Simulation summary

- trigonal Bi2 Rh1 (0001) surface (P31m), sites: 1: RPA, on RPBE's structures adsorption energy of OH in the RPA 0.68 eV, adsorption energy of OOH in the RPA 3.84 eV, adsorption energy of OH less that of OOH in the RPA -3.16 eV
- rhombohedral Au2 C1 N1 Nb4 Tl1 (0001) surface (R3m), sites: 1: RPA, on RPBE's structures adsorption energy of OH in the RPA 0.23 eV
- orthorhombic Rh2 Zr1 (001) surface (Pnma), sites: 1: RPA, on RPBE's structures adsorption energy of OH in the RPA -0.94 eV
- rhombohedral As3 Cu2 Sc1 Zr1 (0001) surface (R3m), sites: 2: RPA, on RPBE's structures adsorption energy of OH in the RPA 1.13 eV
- Au2AlGe3As (Pmma), (001) surface, sites: 1: RPA, on RPBE's structures adsorption energy of OH in the RPA 1.16 eV
- monoclinic Bi4 Ni1 Rh1 (001) surface (P21/c): RPA, on RPBE's structures adsorption energy of OH in the RPA 0.64 eV, adsorption energy of O in the RPA 1.16 eV, adsorption energy of O less that of OH in the RPA 0.52 eV
- trigonal Ag7 Au11 In2 (0001) surface (P-3m1), sites: 1: RPA, on RPBE's structures adsorption energy of OH in the RPA 0.96 eV